formula	space group	case	method	remark	result
(110) zincblende tantalum carbide surface	-	8.4 Å thick	PW91	-	density of states within about 0.2 eV of the Fermi energy 0.327 states/eV per atom
AsNbPTa	Imm2	point defect Ge_{As}, 1 out of 9	GGA-PBEsol	-	energy of substitution 0.98 eV
(100) Al₂As₂Ga₃P₃ surface	Imm2	7.8 Å thick	GGA-PBEsol	-	ionization potential 5.31 eV
K3AuGe4	Pmmn	neutral Au vacancy, 32-atom cell	r²SCAN	doubtful	calculated widest DOS gap near the Fermi level EF 0.574 eV